Computed values

crystal, space group, system, method, remark, CBM depth below vacuum [eV]
Na2PtSe2(1 0 0) slab, Cmc2_1, 3.7 Å film, r2SCAN-L, -, 2.96
MgSn2O3, Pmmn, "2D slab, 2 layers", HSE06+D3, -, 2.62
ZnSiO3(11-20) slab, R3m, 11.0 Å film, r2SCAN, -, 3.80
In2GaTeSe2, -, "neutral Ga vacancy (next to 1 In, 2 Se and 1 Te) in a sheet, 36-atom cell", HSE06, doubtful, 5.68
BaMg2O3, Immm, "(100) surface, 8.9 Å film", HISS, -, 1.43
CdGa2HfO6(11-20) slab, P-3m1, 5.1 Å film, r2SCAN+D3(BJ)-ATM, -, 3.47
ordered In0.5Ga0.5S0.75Se0.25, Cm, "2D slab, 2 layers", PBEsol+D3+SOC, doubtful, 4.57
RbAlSbH(11-20) slab, R3m, 17.5 Å film, LDA, -, 2.61